DFT results

DFT (PBEsol) predicts that InAlGa2P3As (#6) has a longitudinal speed of sound in a polycrystal of 5.581 km/s, a transverse speed of sound in a polycrystal of 3.141 km/s and an elastic Debye temperature of 371.1 K.

HSE06 hybrid DFT predicts that RbAuSe(100) (#63) (6.8 Å slab) has a computed smallest direct gap of 2.603 eV.

TM predicts that the (001) surface of Ba2IrO4 (I4/mmm) (19.8 Å film) (remark: doubtful: the run may have ended in a false, metastable or unconverged electronic or spin state) has a work function of 2.1 eV.

DFT (PBEsol) gives ordered Cd0.8Hg0.2Se(11-20) (#160) (4.3 Å slab) an electron affinity of 3.9 eV.

PBEsol+DMFT predicts that VCrPd6 (#123) has a largest lasting moment of a d shell in the paramagnet of 4.127 μB and a largest instantaneous moment of a d shell of 4.251 μB.

DFT (PBEsol) predicts that Ge_{Al} in gamma-titanium aluminide (#123) (1 out of 16) has a density of states within about 0.4 eV of the Fermi level of 0.860 states/eV per atom.

PET-OMAD-S (machine-learned potential) gives BaRh2Sn (#194) a volume of 24 Å³ per atom.

r2SCAN meta-GGA predicts that Mg2HfGa5(100) (#139) (4.0 Å slab) has a density of states within about 0.2 eV of the Fermi level of 0.616 states/eV per atom.

HSE06 hybrid DFT predicts that the (0001) surface of Ta2W2Mo (R-3m) (13.7 Å film) (remark: doubtful: it includes the strain energy of another functional's geometry) has a surface energy of 3.6 J/m².

DFT (PBEsol) predicts that CdHgSSe(11-20) (#156) (8.5 Å slab) has an electron affinity of 4.5 eV.

SOGGA predicts that CaPdAs (Amm2) has a computed band gap of 0.0 eV.

DFT (PBEsol) gives Cu_{Mn} in MnFeCo3Ni3 (#47) (1 out of 4) (remark: doubtful: it relaxed to a cell whose proportions differ from the given one's by over 8%) a substitution energy of 0.5 eV.

PBEsol+DMFT predicts that neutral Va_{Co} (next to 12 Co) in IrCo7 (#225) (supercell of 32 atoms) has a largest lasting moment of a d shell in the paramagnet of 1.093 μB and a largest instantaneous moment of a d shell of 1.736 μB.

SevenNet-0+D3(BJ) (machine-learned potential) gives neutral Va_{Tl} in Rb4TlF5 (#79) (40 atoms per supercell, pure elements as reference) a formation energy of 1.5 eV.

HISS predicts that the (10-10) surface of ZrMoN2 (P31m) (15.1 Å film) has an ionization potential of 3.3 eV.

GAM gives Ti3Rh6FeCo2 (#12) (remark: not the ground state; doubtful: it relaxed to a cell whose proportions differ from the given one's by over 8%) a computed band gap of 0.0 eV.